Calculated properties

| compound | case | theory | remark | charge state of lowest formation energy with EF at the silicon valence band edge [e] | stable charge state at the Si CBM [e] |
|---|---|---|---|---|---|
| Si vacancy near the interface of SiO2 on Si(001) under 1.5% biaxial compression | 2.1 Å on the Si side of interface 1, site bonded to 4 Si atoms | HSE06 | one site in one model; shallow levels aren't counted | 1 | -2 |